Calculated properties

compound; system; functional; remark; thermodynamic threshold energy at 0 K [eV]
gas-phase dissociative electron attachment e⁻ + RuCpMe → RuCp + CH3⁻; -; B2GP-PLYP-D3(BJ)//ωB97X-D3(BJ); not checked against measurements; 3.01
the gas-phase dissociative electron attachment e⁻ + (SiMeCl2)2 → CH3SiClSiCl2CH3 + Cl⁻; parent molecule: 1,1,2,2-tetrachloro-1,2-dimethyldisilane; ωB97M-V//ωB97X-D3(BJ); not checked against measurements; 1.20
the gas-phase dissociative electron attachment e⁻ + BeI → Be + I⁻; -; B2GP-PLYP-D3(BJ)//ωB97X-D3(BJ); not checked against measurements; -0.53
gas-phase dissociative electron attachment e⁻ + Ga(C5Me5) → Ga⁻ + C5Me5; -; ωB97M-V//ωB97X-D3(BJ); "not checked against measurements; an atom's spin-orbit lowering may be too small"; 3.16
gas-phase ion-pair formation e⁻ + AlCl(NHMe) → AlCl⁻ + NHMe⁺ (rearranged) + e⁻; -; PBE0-D3(BJ)//ωB97X-D3(BJ); not checked against measurements; 8.02
gas-phase dissociative ionization e⁻ + Ir(OMe)2 → Ir(OMe) + OCH3⁺ (rearranged) + 2 e⁻; -; ωB97M-V//ωB97X-D3(BJ); "not checked against measurements; a ground state's spin is unsure"; 10.63
gas-phase dissociative electron attachment e⁻ + MoCp2(NH2) → MoCp(NH2) + Cp⁻; -; r²SCAN-D4//ωB97X-D3(BJ); not checked against measurements; 1.66
gas-phase ion-pair formation e⁻ + GaMe(iPr) → GaMe⁺ + iPr⁻ + e⁻; -; ωB97M-V//ωB97X-D3(BJ); not checked against measurements; 9.07
gas-phase dissociative electron attachment e⁻ + SeMe(NHMe) → Se(NHMe) + CH3⁻; -; B2GP-PLYP-D3(BJ)//ωB97X-D3(BJ); not checked against measurements; 2.23
dissociative electron capture by gaseous LaCl3(AsH3) to form the LaCl3⁻ anion and neutral AsH3; -; B2GP-PLYP-D3(BJ)//ωB97X-D3(BJ); not checked against measurements; -0.72
gas-phase ion-pair formation e⁻ + W(NtBu)(NMe2) → W(NMe2)⁻ + NtBu⁺ (rearranged) + e⁻; -; ωB97M-V//ωB97X-D3(BJ); "not checked against measurements; a ground state's spin is unsure"; 10.70
gas-phase dissociative electron attachment e⁻ + SiH3(vinyl) → SiH2(vinyl)⁻ + H; -; B2GP-PLYP-D3(BJ)//ωB97X-D3(BJ); not checked against measurements; 2.54
gas-phase dissociative ionization e⁻ + GaMe(NiPr2) → Ga(NiPr2) + CH3⁺ + 2 e⁻; -; ωB97M-V//ωB97X-D3(BJ); not checked against measurements; 10.74
gas-phase dissociative electron attachment e⁻ + GeCl2(PMe3) → GeCl(PMe3) + Cl⁻; -; PBE0-D3(BJ)//ωB97X-D3(BJ); not checked against measurements; 0.43
dissociative electron capture by gaseous TeCl(SH) to form the TeCl⁻ anion and neutral SH; -; B2GP-PLYP-D3(BJ)//ωB97X-D3(BJ); not checked against measurements; -0.09
dissociative electron capture by gaseous MgClI to give MgCl + I⁻; -; ωB97M-V//ωB97X-D3(BJ); not checked against measurements; 0.46